DFT results

AlGa2PSb2 (space group Imm2) by PBEsol -> K_0 62 GPa
BeCa3N2O (space group P4/mmm) by MACE-MPA-0+D3(BJ) (machine-learned potential) -> K_0 102 GPa
Al2CaZn2 (space group P4/nmm) by PET-OMat-S (machine-learned potential) -> K_0 57 GPa
In2Ni2SbSn (space group P-4m2) by MACE-MPA-0 (machine-learned potential) -> K_0 71 GPa
MoNi5 (space group Cmmm) by PBEsol -> K_0 244 GPa
BaGa2Ge2 (space group I4/mmm) by HSE06 -> K_0 46 GPa
BaMgN2Rh2 (space group P4/mmm) by HSE12s -> K_0 100 GPa
Fe2Mg2Y (space group I4/mmm) by PBEsol -> K_0 67 GPa
Ge4Si7Sn (space group P3m1) by PET-OMat-S (machine-learned potential) -> K_0 71 GPa
As2Cl2O6Ti (space group P-3) by HSE06+D3(BJ) -> K_0 15 GPa
CaO3Pd (space group Cmcm) by PBEsol -> K_0 157 GPa
Hf2PtS2Se2Te2 (space group Cm) by PET-MAD-S 1.6+D3(BJ) (machine-learned potential) -> K_0 35 GPa
ordered HgSe0.75Te0.25 (space group R3m) by Stillinger-Weber (force field) -> K_0 48 GPa
B2BaCu3 (space group P6/mmm) by PBEsol -> K_0 131 GPa
MnSTe (space group F-43m) by HISS -> K_0 79 GPa
VSb4 (space group C2/c) by r2SCAN (remark: doubtful: it relaxed to a cell whose proportions differ from the given one's by over 8%) -> K_0 49 GPa
TiIrZnAl (space group F-43m) by PBEsol -> K_0 184 GPa
Cd6HfO8 (space group Fm-3m) by PBEsol -> K_0 126 GPa
Al2PbPtSr (space group I4mm) by PBEsol -> K_0 72 GPa
AsB2K6Sb3 (space group P1) by PBEsol -> K_0 15 GPa
ordered In0.75Ga0.25Te0.5Se0.5 (space group R3m) by PET-MAD-S 1.6+D3(BJ) (machine-learned potential) -> K_0 28 GPa
HfV3C4 (space group Pm-3m) by LDA -> K_0 308 GPa
N4NbW2Zr (space group Pmm2) by PET-OMat-S (machine-learned potential) -> K_0 331 GPa
AlV (space group P21/m) by r2SCAN -> K_0 153 GPa
Cd2HgMg3S6 (space group P3m1) by PET-MAD-S 1.6 (machine-learned potential) -> K_0 58 GPa
C4MoW4 (space group I4/m) by PET-MAD-S 1.6 (machine-learned potential) -> K_0 351 GPa
Br5ClCsLiSn (space group P1) by PBEsol -> K_0 12 GPa
CdMgPbSnTe4 (space group P2/m) by SevenNet-0 (machine-learned potential) -> K_0 44 GPa
SiTiZn2 (space group P4/mmm) by LDA -> K_0 141 GPa
Ca3InO (space group Pm-3m) by PET-OMAD-S (machine-learned potential) -> K_0 52 GPa
Mo4NbW (space group P-3m1) by HSE06 -> K_0 276 GPa
Hf2N2Zr (space group R3m) by PET-MAD-S 1.6 (machine-learned potential) -> K_0 177 GPa